Computed values

- alpha-Sr2VO4 (001), 12.6 Å film: r2SCAN surface energy γ 0.72 J m-2
- Rh2Pt (I4/mmm): PBEsol+DMFT max. long-lived d moment (PM state) 0.173 Bohr magnetons, largest instantaneous d-shell magnetic moment 1.315 Bohr magnetons, mass enhancement factor 1.198
- monoclinic Zr2VS4Te2 (Cm, #8), 2D slab, 2 layers: GAM work function Φ 5.32 eV
- trigonal Ta4NbMoC3 (P3m1, #156): r2SCAN a-axis lattice constant 3.110 Å, c 14.69 Å
- Ca2PbBr6 (C2/m): r2SCAN+D3(BJ) (remark: doubtful) harmonic mean of the directional hole effective masses 1.505 m_e
- hexagonal LaRhP (11-20) (P63/mmc, #194), 4.1 Å film: MS1 (remark: doubtful: it includes the strain energy of another functional's geometry) surface energy γ 1.32 J m-2
- tetragonal WRu4Al3 (100) (I4/mmm, #139), 4.2 Å film: PBEsol (remark: doubtful) DOS near EF (about ±0.2 eV) 1.314 states/eV per atom
- CsCl-type FeSi, Ag incorporated on the Fe sublattice, 12.5% Ag: PBEsol spin polarisation in the vicinity of the Fermi level 12.51 %, net magnetic moment of the simulation cell (spin only) 0.499 Bohr magnetons, largest local magnetic moment (spin contribution) 0.551 Bohr magnetons
- tetragonal CrMn2Co (110) (P4/mmm, #123), 6.0 Å film: PBEsol (remark: doubtful) surface energy γ 2.87 J m-2
- AgZn3InS5 (P1), Cl substituting for S (site 5 of 10), 1 in 20: HSE12s calculated widest gap in the density of states around EF 1.521 eV, calculated E_gap (HOMO-LUMO) 0.560 eV, net magnetic moment of the simulation cell (spin only) 1 Bohr magnetons, largest local magnetic moment (spin contribution) 0.251 Bohr magnetons
- trigonal Ir2BiO6 (P-31m, #162): PBEsol (remark: not the ground state) DOS near EF (about ±0.2 eV) 0.636 states/eV per atom, spin polarisation in the vicinity of the Fermi level -24.49 %, isotropic shear modulus μ (Hill approximation) 55.72 GPa, VRH Young's modulus 147.4 GPa, C11 258.8 GPa, C12 147.6 GPa
- rhombohedral V2Nb3Ta2C7 (R3m, #160), N incorporated on the C sublattice (site 5 of 7), 4.76% N: PBEsol DOS near EF (about ±0.4 eV) 0.425 states/eV per atom